NiMnS2 (R-3m) by DFT (r2SCAN) => calculated band gap 0.26 eV
SnP2Se2S4 (P1) by rev-vdW-DF2 => ρ 3.63 g cm⁻³, energy relative to the most stable decomposition products 17 meV atom⁻¹
VO2 (I4/mmm) by r²SCAN+U => maximum local magnetic moment 0.68 Bohr magnetons, volume magnetization μ_0M 0.00 T, E(lowest non-FM order) − E(FM) -10.7 meV per magnetic atom
monoclinic Cu2SiS3 by HSE06, on the structure from r²SCAN+rVV10, of the electrons alone, at long wavelengths => refractive index from the HSE06 hybrid functional 2.594, birefringence Δn calculated with HSE06 0.038